DFT results

Crystal  Space group  Theory  Remark  Elastic Debye temperature [K]
ordered Cd$_{0.5}$Hg$_{0.5}$S  P4/mmm  DFT (PBEsol)  -  236.1
GaAl3P3Bi  R3m  HISS+SOC  -  395.2
CaFeOTe  Cmcm  MACE-MPA-0 (machine-learned potential)  -  276.4
MgIn$_{2}$SnN$_{4}$  I$\bar{4}$2m  DFT (PBEsol)  -  412.8
Mn$_{2}$FePb$_{3}$  Cmmm  DFT (r2SCAN)  doubtful  207.4
Ta$_{2}$CrRu  P4/mmm  DFT (PBEsol)  -  368.0
NbCu$_{2}$  I4/mmm  SG4  -  364.9
Co3PtGe4  C2/m  DFT (r2SCAN)  -  384.5
Re$_{3}$FeCo$_{4}$  I4/mmm  MACE-MPA-0 (machine-learned potential)  -  457.6
NbV$_{2}$Ge  Ama2  DFT (PBEsol)  -  380.1
NaRhS$_{2}$  R3m  DFT (PBEsol)  -  323.1
CaCd  Pnma  DFT (r2SCAN)  -  194.7
SrSn$_{2}$Te$_{3}$  P$\bar{3}$m1  DFT (PBEsol)  -  212.2
BaNiGe$_{2}$  Cmcm  DFT (PBEsol)  -  282.8
SrIn  P6$_{3}$/mmc  DFT (r2SCAN)  -  173.2
TiTaRh$_{5}$Pt  Pmm2  DFT (PBEsol)  -  467.6